Simulation summary

[r2SCAN ΔSCF on r2SCAN+rVV10 geometries] bare monoclinic HfO2(001), C atom (in C2H5O; bonded to 2 H, O and C) of reacted Si(OEt)4 (split into C6H15O3Si (on Hf and O) and C2H5O (on Hf)), coverage 0.95 per nm² (remark: its lab check passed, but had no case like this; the surface is metastable, as it has a lower form; other products may be lower): C 1s core ionization energy (relative to the vacuum level of the surface with no adsorbate, calibrated using one experimental peak) = 291.80 eV
[PBEsol ΔSCF on r2SCAN+rVV10 geometries] α-cristobalite SiO2(101) with 4.9 single silanols per nm², C atom (in C7H9O3Ru; bonded to 3 C and Ru) of the adsorbed product of the step O-Ru(EtCp)* + O3 → O-Ru(EtCpO3)* (earlier: Ru(EtCp)(dmpd) binds at O-H and loses dmpd as Hdmpd; dmpd = 2,4-dimethylpentadienyl), coverage 0.61 per nm² (remark: its lab check passed, but had no case like this; the product may have lower forms): C 1s core ionization energy (relative to the vacuum level of the surface with no adsorbate, calibrated using one experimental peak) = 290.29 eV